Computed values

transition-state theory on r2SCAN+rVV10 gives Mo(CO)6 adsorbed on a full inhibitor layer of trimethoxy(propyl)silane (bound by Si(nPr)(OMe)3 → SiC5H13O2* + CH2O* + ½ H2; 2.0 per nm²), less one molecule per cell, on clean Mo(110) surface (lateral cell area: 1.54 nm²) (remark: not checked against measurements; the adsorbed molecule has taken so much charge that it has all but reacted; the inhibitors move aside, over an unknown barrier; with estimated vibrations) an E_a(molecular desorption, 250 °C) in the Arrhenius rate law of 5.65 eV, a log10 of the prefactor of molecular desorption in s⁻¹ at 250 °C of 20.5, a log10[k_des,mol (s⁻¹)] at 150 °C of -46.8, a log10[k_des,mol (s⁻¹)] at 250 °C of -33.9 and a log10[k_des,mol (s⁻¹)] at 350 °C of -25.2.

r2SCAN predicts that Al substituting for Rh at the Σ5 (310)[001] symmetric tilt grain boundary in CsCl-type RhAl (substituting for Rh 1.3 Å from the boundary plane, one antisite atom per 0.84 nm²) (remark: not checked against measurements) has a ΔE_seg from a substitutional site in bulk RhAl (negative = attractive) of -2.02 eV.

r2SCAN ΔSCF on r2SCAN+rVV10 geometries gives an O atom (in OH; bonded to H, and to Si of the surface; one of 2 alike) of reacted H2O2 (split into 2 × OH (on Si)) on clean Si(100)-p(2×2) with buckled dimers (0.85 nm⁻² coverage) (remark: not checked against measurements; other products may be lower) an O 1s XPS chemical shift vs. O bonded to both H and O in the free H₂O₂ molecule of -3.81 eV, an initial-state part of the O 1s shift (relative to O bonded to H and O in gaseous H2O2) of -1.00 eV and a final-state (screening) part of the O 1s shift (relative to O bonded to H and O in gaseous H2O2) of -2.81 eV.

PBE0-D3(BJ)//ωB97X-D3(BJ) predicts that the gas-phase dissociation Ge(OH)(dmamp) → Ge(OH) + dmamp (dmamp: 1-dimethylamino-2-methyl-2-propoxo) (remark: not checked against measurements) has a bond cleavage energy at 0 K of 4.27 eV.

r2SCAN+rVV10 + spin-orbit coupling gives W substitutional at the S site of freestanding single-layer 2H-MoS₂ (remark: such values missed their lab check) an ε(-/0) − E_v of 1.69 eV, an E_c − ε(-/0) of 0.04 eV and a CTL (0/-1) w.r.t. vacuum of -4.43 eV.

r2SCAN predicts that an O atom (bonded to 4 In; 2.63 Å from the defect) at an O vacancy (charge 0; the missing O was bonded to 2 In and 1 Ga; nearest metals In at 1.5 Å, In at 1.6 Å, Ga at 2.9 Å, Ga at 3.1 Å and In at 3.4 Å) in amorphous multicomponent oxide with In, Ga and Zn cations in a mole ratio of 3:1:2 (remark: not checked against measurements; a learned potential made the glass; it may ionize in a larger cell; includes a lasting rearrangement of the glass; with the core hole its sign may differ) has an initial-state O 1s core-level binding energy shift relative to the O average in the defect-free film of -0.34 eV and an O 1s binding energy shift without final-state effects, relative to the same atom in the absence of the defect of -0.33 eV.

HISS gives a-InGaZnO (In:Ga:Zn = 2:2:1) with one O atom replaced by N (O site originally coordinated by Zn (1.91 Å) and three In (2.14, 2.18, 2.25 Å), E_F at the CBM, referenced to ½N₂ and ½O₂) (remark: a learned potential made the glass; not checked against measurements, and a related check on crystals missed; a single hole may be bound too weakly; one site in one model) an E^f (q = 0) of 5.11 eV.

a collision-limit estimate on PBE0-D3(BJ) predicts that the gas-phase reaction SeHMe → SeH + Me (remark: not checked against measurements) has an upper limit of log10 k∞ (k∞ in s⁻¹) at 200 °C of -12.1, an upper limit of log10 k∞ (k∞ in s⁻¹) at 300 °C of -7.0 and an upper limit of log10 k∞ (k∞ in s⁻¹) at 400 °C of -3.5.

ωB97M-V/C-PCM//B3LYP-D4 with no outer waters predicts that the reaction [Zr(OH)₂(H₂O)₆]²⁺ + C₂H₈O₇P₂ ⇌ [Zr(C₂H₆O₇P₂)(H₂O)₆]²⁺ + 2 H₂O in aqueous solution (ligand, in any protonation state: 1-hydroxyethane-1,1-diphosphonate) (remark: not checked against measurements, and ωB97M-V/SMD's mean absolute error on binding constants is 8.1 log units) has a logarithmic equilibrium constant log K at 25 °C of 13.2.

transition-state theory on r2SCAN+rVV10 predicts that one Ne atom in amorphous ZrO₂ network (remark: not checked against measurements; a learned potential made the glass; uncertain by an order of magnitude or more; a real film may be far more permeable) has a base-10 logarithm of the dilute-gas permeability P in mol/(m s Pa) at 25 °C, median across 5 cells of -64.7, a base-10 logarithm of the dilute-gas permeability P in mol/(m s Pa) at 200 °C, median across 5 cells of -45.9 and a base-10 logarithm of the dilute-gas permeability P in mol/(m s Pa) at 400 °C, median across 5 cells of -36.4.

PBEsol on rescaled r2SCAN geometries gives a free-standing 0.67 nm thick (110) film of Rh (space group Fm3̄m) (slab of 5 atomic layers, ordered N adlayer (9.8 atoms/nm²) on the top surface, 300 K, transport along [11̄0]) (remark: not checked against measurements; functionals differ widely on its moments) a ballistic conductance normalised to width of 11.9 G₀/nm, a conductance per unit cross-section in the ballistic limit of 1.38 ×10¹⁵ S/m², a ballistic conductance per area normalized to the bulk value of 0.594, a fraction of bulk conductivity at the same constant scattering time of 0.319 and a ballistic conductance ratio G/G_clean (same crystallographic direction) of 0.743.

RPBE-D3//r2SCAN+rVV10 gives CH₂F₂ adsorbed on hydroxylated α-cristobalite SiO₂(101) with 4.9 single Si–OH groups per nm² (molecularly adsorbed at 0.61 per nm²) (remark: the same calculation in r2SCAN+rVV10 missed its lab check) an adsorption energy E_ads (negative = exothermic) of -0.26 eV.